Within LDA+U, a (001)-oriented surface of TiGeO4 (I41/a) (film thickness 5.1 Å) is found to have an electron affinity (EA) of 4.81 eV.

The (110) surface of chalcopyrite MgSiAs2 (I-42d) (8.4 Å film) was studied in PBEsol, where its electron affinity (EA) equals 4.35 eV.

A 2D slab of SnTiS4 was studied in PBE, where its electron affinity (EA) equals 6.33 eV.

Within revTPSS, a (001) film of ScLuO3 (about 12 Å thick (on the ordered crystal's own axes), with Se for the outermost O) is found to have an electron affinity (EA) of 4.42 eV.

A (11-20)-oriented surface of TaLi2SbO6 (R-3) (film thickness 5.2 Å) was studied in HSE06@PBE, where its electron affinity (EA) equals 3.73 eV.

The (100) surface of Ge2Si (Imma) (5.9 Å film, hydrogen-capped) was studied in r2SCAN, where its electron affinity (EA) equals 3.04 eV.

Within HSE06@PBE, the (11-20) surface of MgHgS2 (R3m) (6.2 Å film) is found to have an electron affinity (EA) of 3.88 eV.

Within PBEsol+D3, a (100)-oriented surface of ordered Ge0.5Si0.5O2 (P-421m) (film thickness 4.3 Å) is found to have an electron affinity (EA) of 5.47 eV.

A (110)-oriented surface of hafnon (HfSiO4) (film thickness 9.4 Å) was studied in r2SCAN, where its electron affinity (EA) equals 3.34 eV.

Within r2SCAN, the (010) surface of ZrGeO4 (Cmmm) (6.8 Å film) is found to have an electron affinity (EA) of 5.38 eV.

A (100)-oriented surface of monoclinic NbAlO4 (C2/m) (film thickness 11.6 Å) was studied in vdW-DF-cx, where its electron affinity (EA) equals 4.40 eV.

A (11-20)-oriented surface of CdSiAs2 (R3m) (film thickness 4.1 Å) was studied in PBE+D3(BJ), where its electron affinity (EA) equals 4.20 eV. As measured, CdSiAs2 (chalcopyrite, I-42d) has an electron affinity of 3.85 eV.